DFT results

Crystal	Space group	Case	Method	Remark	Result
InPdMg₅	#123	-	r2SCAN meta-GGA	-	lattice constant a 4.572 Å; lattice constant c 7.072 Å
magnesium orthogermanate	#70	-	rev-vdW-DF2	doubtful: it includes the strain energy of another functional's geometry	formation energy -2.4 eV/atom
Rh₃GeBi₂	#36	(100) slab, t_film = 11.6 Å	HSE06 hybrid DFT	doubtful: it includes the strain energy of another functional's geometry	surface energy 0.8 J/m2
MoV₂Si	#40	neutral Mo vacancy, 32-atom host supercell, chemical potentials taken from the elemental phases	HSE06 hybrid DFT	doubtful: it includes the strain energy of another functional's geometry	formation energy 3.4 eV
In₄AgAu	#123	Pt atom occupying an Ag lattice site, site fraction 1/4	HSE12	-	density of states within about 0.4 eV of the Fermi level 0.282 states/eV per atom
In₄RuLa	-	thin film exposing the (001) face, slab thickness of about 15 Å, indexed in the ordered cell, In atoms nearest the surface replaced with Sn	HSE06 hybrid DFT	-	theoretical band gap 0.0 eV
Zn₆Zr₅Y	#71	(001) slab, t_film = 7.1 Å	HISS	-	work function 4.2 eV
NaLiO2	P63/mmc	-	r²SCAN+D4	-	electron effective mass 0.59 m_e
Pt₃FeY₂Ge₄	#115	-	r2SCAN meta-GGA	-	density of states within about 0.4 eV of the Fermi level 0.445 states/eV per atom
Mo₂CSi	#187	-	HSE06 hybrid DFT	doubtful: it includes the strain energy of another functional's geometry	formation energy -0.1 eV/atom
Zn₂CdMg₂Se₅	#44	-	r2SCAN meta-GGA	-	lattice constant a 4.136 Å; lattice constant b 20.68 Å; lattice constant c 5.912 Å
Y2C electride	R-3m	(11-20) surface, 7.1 Å film	HSE06 hybrid DFT	doubtful: it includes the strain energy of another functional's geometry	surface energy 1.3 J/m2
c-elemental silicon	-	substitutional Te impurity, site fraction 1/54	DFT (PBEsol)	doubtful: the moment doesn't fit the electron count, so bands are partly filled on this k-mesh	net spin moment of the cell 1.053 μB; largest spin moment on one atom 0.031 μB
Zr4C2SbAs	P-6m2	-	r2SCAN meta-GGA	-	density of states within about 0.4 eV of the Fermi level 0.442 states/eV per atom
Cu₂RuTi₃	#123	neutral Ti vacancy (next to 4 Cu and 4 Ru), supercell size: 24 atoms	r2SCAN meta-GGA	-	density of states within about 0.4 eV of the Fermi level 0.750 states/eV per atom; spin polarisation near the Fermi level 7.09 %; largest spin moment on one atom 1.031 μB
Sn₄Ge₄SeTe₇	#1	neutral Sn-on-Te antisite (site 6 of 7), 32-atom host supercell, chemical potentials taken from the elemental phases	r2SCAN meta-GGA	doubtful	formation energy 1.4 eV